First-principles data

When InGaB₂N₄ (space group I4̄2m) is calculated with PET-OMat-S (machine-learned potential) (remark: without LO-TO splitting), the highest zone-center phonon is 894 cm⁻¹.